{"formula": "Sn3As4", "sg": "#215", "case": "under 2 GPa pressure", "xc": "DFT-LDA", "lowest optical-branch frequency at the BZ center (negative for an imaginary mode) [cm^-1]": 58.49}